According to r²SCAN, YRh (P63/mmc) has a density of states within about 0.4 eV of the Fermi level of 0.404 states/eV per atom.
At the HSE06 level, Hf$_{2}$CrZn (P4/mmm) shows a density of states within about 0.4 eV of the Fermi level of 0.701 states/eV per atom.